Calculated properties

Within r2SCAN, BaCaLa2Ni (P4/mmm) is found to have a wavelength (dip in reflectance) of 720 nm and a reflectance (dip in reflectance) of 56 %.